First-principles data

F/Si(110) at a coverage of one F on every top-layer Si atom, etch step (*Si)(*SiF)2SiF + HCl(g) → (*Si)(*SiF)SiClF + *SiHF (HCl breaking the Si-Si chain bond), supercell cross-section 1.25 nm²
functional: rev-vdW-DF2//r²SCAN+rVV10
remark: r2SCAN+rVV10 missed its lab check on barriers
energy barrier from the adsorbed reactants to the transition state: 1.76 eV
saddle-point energy relative to the separated-reactant asymptote: 1.56 eV
reverse activation energy: 1.35 eV
overall E_a (max. rise from any state to a later state): 1.76 eV

Si0.5Ge0.5(100)-(2×1), with one F on each dimer atom, etch step F(g) → F (on its neighbour Ge), with none of the surface's bonds parted, though Ge-Ge is stretched to 3.0 Å (the first reaction of F• near the Si-Ge back bond of (*Ge)2(*GeF)SiF), near the site: one Ge atom starts bonded to Si at 2.38, Ge at 2.44, Ge at 2.45, Ge at 2.45 Å, 1.22 nm² cell
functional: r²SCAN+rVV10
remark: this method missed its lab check on barriers; another bond may react more easily; no saddle was found; one random arrangement of the alloy; semilocal DFT tends to lower or remove radicals' barriers
ΔE‡ relative to the initial state: 0.00 eV

Y2O3 (bixbyite), (111) surface, no adsorbates, ligand transfer O* + CCl4 → O-CCl3* + Cl*, which hands Cl to a top Y atom (originally bonded to 5 O), 1.94 nm^2 surface supercell
functional: rev-vdW-DF2//r²SCAN+rVV10
remark: not checked against measurements; a lower path may exist; the ligand ends on another atom
intrinsic activation energy (relative to the adsorbed reactant): 0.46 eV
saddle-point energy relative to the separated reactants: -0.40 eV
reverse activation energy: 3.44 eV
effective barrier, defined as the largest rise from any state to a later state: 0.46 eV

Ge(100)-2×1 with the dangling bond of every dimer atom saturated by one H, etch step H(g) → H (on the site's neighbour Ge), with the surface's Ge-Ge parted (the first reaction of H• near the Ge-Ge back bond of (*Ge)2GeH2; once the site has reacted with 1 H2), supercell cross-section 1.28 nm²
functional: r²SCAN+rVV10
remark: this method missed its lab check on barriers; another bond may react more easily; no saddle was found; semilocal DFT tends to lower or remove radicals' barriers
E_act (measured from the beginning of the reaction pathway): 0.00 eV

GaN(0001), with NH2 on three in four of the top Ga atoms and NH3 on the rest, etch step *Ga + *NH2 + HF(g) + HF(g) → *Ga-F + HF(g) + NH3(g) (HF turning NH2 into NH3, with a second HF as the proton's relay), 1.05 nm² cell
functional: RPBE//r²SCAN+rVV10
remark: not checked against measurements; a barrierless path may exist; a higher saddle may lie on the way; the polar slab has an unscreened field; the saddle covers only a later part of the step
ΔE‡ relative to the initial state: 1.79 eV
saddle-point energy relative to the separated reactants: 0.70 eV

clean (110)-oriented GaAs surface, reaction Al(CH3)3(g) → Al(CH3)2* + CH3* (dissociative adsorption; Al(CH3)2 goes to the Ga atom and CH3 to the As atom) at two top atoms that face each other across a trough (bare Ga and bare As), periodic surface cell, 1.35 nm²
functional: r²SCAN+rVV10
remark: this method missed its lab check on barriers
activation barrier from the adsorbed state: 2.28 eV
ΔE_TS with reactants at infinite separation as reference: 1.05 eV
reverse activation energy: 1.06 eV

α-cristobalite SiO2(101) with 4.9 single silanols per nm², reaction O-H* + GaCl3 → O-GaCl2* + HCl (first ligand exchange), 1.63 nm² cell
functional: r²SCAN+rVV10
remark: this method missed its lab check on barriers
E_a (from the adsorbed state): 0.77 eV
saddle-point energy relative to the reactant asymptote: -0.54 eV
ΔE‡_rev (adsorbed products → TS): 0.39 eV

hydroxylated wurtzite ZnO(0001), with 5.6 bridging OH per nm², reaction O-H* + In(acac)3 → O-In(acac)2* + Hacac (first ligand exchange), 1.08 nm² cell
functional: HSE06-D3(BJ)//r²SCAN+rVV10
remark: r2SCAN+rVV10 missed its lab check on barriers; a higher saddle may lie on the way; crowded by its periodic images; the polar slab has an unscreened field
activation barrier from the adsorbed state: 1.09 eV
ΔE_TS with reactants at infinite separation as reference: -1.88 eV
ΔE‡_rev (adsorbed products): 0.09 eV

(01-12) surface of α-AlF3 at its hexacoordinate site, ligand transfer F* + AlCl(CH3)2 → CH3* + AlFCl(CH3), which hands CH3 to a top Al atom (originally bonded to 6 F; already with 1 CH3 in place of as many F), 1.92 nm^2 surface supercell
functional: r²SCAN+rVV10
remark: this method missed its lab check on barriers; a lower path may exist
intrinsic activation energy (relative to the adsorbed reactant): 2.19 eV
saddle-point energy relative to the separated reactants: 0.01 eV
barrier for the reverse step, starting from the adsorbed products: 0.54 eV

amorphous GaF3 model, ligand transfer F* + Si(CH3)4 → CH3* + SiF(CH3)3, which hands CH3 to a top Ga atom (originally bonded to 5 F), 1.39 nm^2 surface supercell
functional: r²SCAN+rVV10
remark: this method missed its lab check on barriers; one site of one small amorphous model
intrinsic activation energy (relative to the adsorbed reactant): 0.87 eV
saddle-point energy relative to the separated reactants: 0.35 eV
barrier for the reverse step, starting from the adsorbed products: 1.36 eV

TiN(100) clean surface, reaction AlEt3 → AlEt2* + Et* (dissociative adsorption), periodic surface cell, 1.16 nm²
functional: r²SCAN+rVV10
remark: this method missed its lab check on barriers
activation barrier from the adsorbed state: 1.32 eV
ΔE_TS with reactants at infinite separation as reference: -0.98 eV
reverse activation energy: 0.03 eV

amorphous Al2O3 with 7.2 F per nm², ligand transfer F* + Zn(C2H5)2 → C2H5* + ZnF(C2H5), which hands C2H5 to a top Al atom (originally bonded to 2 O and 2 F), 1.11 nm² cell
functional: HSE06-D3(BJ)//r²SCAN+rVV10
remark: r2SCAN+rVV10 missed its lab check on barriers; one patch of a glass that a learned potential made; the surface is metastable, as it has a lower form
intrinsic activation energy (relative to the adsorbed reactant): 0.54 eV
saddle-point energy relative to the separated reactants: -0.30 eV
barrier for the reverse step, starting from the adsorbed products: 0.31 eV

otherwise clean GaP(110) surface, reaction PHC(CH3)3* → PH* + H* + CH2C(CH3)2(g) (β-hydride elimination; the group's β H atom goes to a surface P atom that is bonded to its site) at two bonded surface atoms (Ga-PHC(CH3)3 and P-H), periodic surface cell, 1.25 nm²
functional: r²SCAN+rVV10
remark: not checked against measurements
forward activation energy: 2.59 eV
ΔE‡_rev (adsorbed products): 1.34 eV

hydroxylated β-Ga2O3(010), with 5.8 terminal OH and 5.8 bridging OH per nm², reaction O-H* + GaBr3 → O-GaBr2* + HBr (first ligand exchange), 1.37 nm² cell
functional: RPBE//r²SCAN+rVV10
remark: r2SCAN+rVV10 missed its lab check on barriers; a lower path may exist; the saddle may be that of another motion
activation barrier, largest rise from a minimum to a saddle: 0.75 eV
ΔE_TS with reactants at infinite separation as reference: 0.32 eV
reverse activation energy from an intermediate: 0.76 eV

amorphous-phase Na2Si2O5, reaction Na-O + H2 → Na-H + H-O of one molecule with one Na-O bond, at a representative 2.24 Å Na–O bond, with the attacked Na coordinated by 5 O, and the leaving O by 1 Si and 3 Na at 86°, 116° and 120° to that bond
functional: rev-vdW-DF2 on r²SCAN+rVV10 geometries
remark: barely checked against measurements; a learned potential made the glass; other bonds change too; probably about 0.2 eV too low, to judge by coupled cluster on molecules; the search is unsure in glasses with a metal; the attacked bond doesn't fully break
reaction barrier measured from the molecule's most stable state beside the bond: 1.00 eV

hydroxylated monoclinic HfO2(-111), with 2.3 terminal OH and 2.3 bridging OH per nm², reaction OH* + N2H4 → NHNH2* + H2O (surface group's replacement), 1.31 nm² cell
functional: rev-vdW-DF2//r²SCAN+rVV10
remark: not checked against measurements; the barrier may be largely the molecule's release from another site
E_a (from the adsorbed state): 0.87 eV
saddle-point energy relative to the reactant asymptote: -0.76 eV
ΔE‡_rev (adsorbed products → TS): 0.10 eV
overall energy barrier including desorption (largest rise from any state to a subsequent one): 1.43 eV

clean (101) surface of anatase TiO2, ligand transfer O* + CCl4 → O-CCl3* + Cl*, which hands Cl to a top Ti atom (originally bonded to 5 O), 1.55 nm^2 surface supercell
functional: RPBE//r²SCAN+rVV10
remark: not checked against measurements; the saddle may be that of another motion
intrinsic activation energy (relative to the adsorbed reactant): 1.29 eV
saddle-point energy relative to the separated reactants: 1.67 eV
reverse activation energy: 1.79 eV
effective barrier, defined as the largest rise from any state to a later state: 1.67 eV

amorphous Si2N2O surface with 1.7 NH2/nm², 3.4 OH/nm² and 3.4 NH/nm², etch step (*NH)2(*O)Si(OH) + HF(g) + HF(g) → (*NH)(*O)SiF(OH) + *NH2 + HF(g) (HF breaking the Si-N back bond, with a second HF as the proton's relay), 1.18 nm² slab cell, reaction at the Si with starting bonds of 1.62 and 1.66 Å to O and 1.70 and 1.73 Å to N, of which the 1.73 Å one is cleaved
functional: HSE06-D3(BJ)//r²SCAN+rVV10
remark: r2SCAN+rVV10 missed its lab check on barriers; a higher saddle may lie on the way; its edge-sharing tetrahedra may be unusually reactive; one patch of a glass that a learned potential made; one site of one small amorphous model; the surface is metastable, as it has a lower form
energy barrier from the adsorbed reactants to the transition state: 0.84 eV
saddle-point energy relative to the separated-reactant asymptote: -0.76 eV
ΔE‡_rev (adsorbed products → TS): 0.83 eV

bare tetragonal SrTiO3(001), TiO2-ended, etch step CCl4(g) → CCl3 (on 2 Ti) + Cl (on 1 Ti), where the CCl3 is held only through its Cl, with no bond from its C to the surface (CCl4 breaking its C-Cl bond), 1.21 nm² cell
functional: r²SCAN+rVV10
remark: not checked against measurements; a spin crossing wasn't calculated; the saddle may be that of another motion
intrinsic activation energy (relative to the adsorbed reactant): 1.06 eV
saddle-point energy relative to the separated reactants: 0.36 eV
reverse activation energy: 0.11 eV
effective barrier, defined as the largest rise from any state to a later state: 1.06 eV

amorphous-phase GeSe, reaction Ge-Ge + H2 → Ge-H + H-Ge of one molecule with one Ge-Ge bond, site-averaged over 3 representative bonds
functional: PBE0-D3(BJ) on r²SCAN+rVV10 geometries
remark: barely checked against measurements; a learned potential made the glass; probably about 0.2 eV too low, to judge by coupled cluster on molecules; many such bonds gave no path; a higher saddle may lie on the way
reaction barrier measured from the molecule's most stable state beside the bond: 1.29 eV

clean InP(001)-2×4 with mixed dimers, reaction As(CH3)3(g) → As(CH3)2* + CH3* (dissociative adsorption; As(CH3)2 goes to the P atom and CH3 to the In atom) at the two atoms of one dimer (bare In and bare P), slab area 2.77 nm² per cell
functional: HSE06-D3(BJ)//r²SCAN+rVV10
remark: r2SCAN+rVV10 missed its lab check on barriers
E_a (from the adsorbed state): 1.96 eV
saddle-point energy relative to the reactant asymptote: 0.92 eV
reverse activation energy: 2.03 eV

LaF3(0001), ligand transfer F* + SnCl4 → Cl* + SnFCl3, which hands Cl to a top La atom (originally bonded to 9 F), 1.33 nm² cell
functional: r²SCAN+rVV10
remark: this method missed its lab check on barriers; a lower path may exist
intrinsic activation energy (relative to the adsorbed reactant): 0.91 eV
saddle-point energy relative to the separated reactants: -0.38 eV
barrier for the reverse step, starting from the adsorbed products: 0.81 eV
overall barrier including desorption (largest rise from any state to a later one): 1.46 eV

amorphous HfF4 model, ligand transfer F* + HI → I* + HF, which hands I to a top Hf atom (originally bonded to 6 F), 1.39 nm^2 surface supercell
functional: ωB97M-V//r²SCAN+rVV10
remark: r2SCAN+rVV10 missed its lab check on barriers; one site of one small amorphous model
intrinsic activation energy (relative to the adsorbed reactant): 0.69 eV
saddle-point energy relative to the separated reactants: 0.23 eV
barrier for the reverse step, starting from the adsorbed products: 0.39 eV
overall barrier including desorption (largest rise from any state to a later one): 0.76 eV

unmodified β-Mo2N(001) surface, etch step CH3F(g) → CH3 (on 1 Mo) + F (on 1 Mo) (CH3F breaking its C-F bond), 1.44 nm^2 surface supercell
functional: RPBE//r²SCAN+rVV10
remark: not checked against measurements; its electronic state is in doubt; r2SCAN+rVV10's magnetism here may be an artefact; the surface is metastable, as it has a lower form
intrinsic activation energy (relative to the adsorbed reactant): 0.71 eV
saddle-point energy relative to the separated reactants: 0.78 eV
reverse activation energy: 2.35 eV
effective barrier, defined as the largest rise from any state to a later state: 0.78 eV

(0001) face of beta-Si3N4 carrying 6.0 NH2 and 6.0 NH groups per square nanometer, etch step (*N)2(*NH)Si(CF3) + HF(g) → (*N)2(*NH)SiF + CHF3(g) (HF replacing CF3), supercell cross-section 1.50 nm²
functional: r²SCAN+rVV10
remark: this method missed its lab check on barriers; a higher saddle may lie on the way; a lower path may exist
energy barrier from the adsorbed reactants to the transition state: 2.70 eV
saddle-point energy relative to the separated-reactant asymptote: 1.93 eV
ΔE‡_rev (adsorbed products → TS): 4.00 eV

(100) surface of β-ZrF4, ligand transfer F* + Al(CH3)3 → CH3* + AlF(CH3)2, which hands CH3 to a top Zr atom (originally bonded to 6 F; already with 1 CH3 in place of as many F), 1.54 nm^2 surface supercell
functional: ωB97M-V//r²SCAN+rVV10
remark: r2SCAN+rVV10 missed its lab check on barriers; a lower path may exist
intrinsic activation energy (relative to the adsorbed reactant): 0.51 eV
saddle-point energy relative to the separated reactants: -0.60 eV
barrier for the reverse step, starting from the adsorbed products: 0.14 eV

θ-phase TaN(0001) with one monolayer of NH occupying the lattice sites of the next N layer, reaction N-Ta(NMe2)4* + N → N-Ta(NMe2)3(NMeCH2)* + NH (hydrogen abstraction by a radical; following N-H* + Ta(NMe2)5 → N-Ta(NMe2)4* + HNMe2; the grafted Ta is bonded to one N of the surface), periodic surface cell, 0.89 nm²
functional: RPBE//r²SCAN+rVV10
remark: not checked against measurements; its electronic state is in doubt
activation barrier from the adsorbed state: 0.38 eV
ΔE_TS with reactants at infinite separation as reference: 0.34 eV
ΔE‡_rev (adsorbed products): 1.04 eV
overall energy barrier including desorption (largest rise from any state to a later one): 0.50 eV

ScF3(100) at its sixfold site, ligand transfer F* + BCl3 → Cl* + BFCl2, which hands Cl to a top Sc atom (originally bonded to 6 F), 1.62 nm² cell
functional: r²SCAN+rVV10
remark: this method missed its lab check on barriers
intrinsic activation energy (relative to the adsorbed reactant): 0.27 eV
saddle-point energy relative to the separated reactants: -0.99 eV
barrier for the reverse step, starting from the adsorbed products: 0.95 eV
overall barrier including desorption (largest rise from any state to a later one): 1.37 eV

3C-SiC(001)-2×1 with the rest of the surface covered by H, reaction H(g) + SiH2Cl* → SiH2* + HCl(g) (abstraction by a radical) at a surface Si atom, neighbouring Si atom carrying H, lateral cell area 1.52 nm²
functional: ωB97M-V//r²SCAN+rVV10
remark: r2SCAN+rVV10 missed its lab check on barriers
activation barrier from the adsorbed state: 0.70 eV
ΔE_TS with reactants at infinite separation as reference: 0.74 eV
ΔE‡_rev (adsorbed products): 0.68 eV
overall energy barrier including desorption (largest rise from any state to a later one): 0.74 eV

clean rutile SnO2(110) surface, etch step CH2F2(g) → CH2F (on 1 O and 1 Sn) + F (on 1 Sn) (CH2F2 breaking its C-F bond), supercell cross-section 1.29 nm²
functional: rev-vdW-DF2//r²SCAN+rVV10
remark: not checked against measurements; sensitive to the slab's thickness
energy barrier from the adsorbed reactants to the transition state: 1.04 eV
saddle-point energy relative to the separated-reactant asymptote: 0.32 eV
reverse activation energy: 2.36 eV